First-principles data

compound & system & method & atomic spin population (Voronoi partitioning) [electrons] & s-projected spin magnetization within the atom's PAW sphere [electrons] & local p-channel spin population (PAW-sphere projection) [electrons] \\
\hline
zinc-blende GeSi & hydrogen interstitial neighboring silicon-site carbon (H$_{\mathrm{i}}$–C$_{\mathrm{Si}}$), an ordered alloy, charge 0, spin 1/2, about C3v symmetry, nucleus: Ge with 4 Si at 2.39 to 2.40 Å, 7.54 Å from the atom with the most spin, mean of 3 alike & HSE06 & 0.006 & 0.001 & 0.002 \\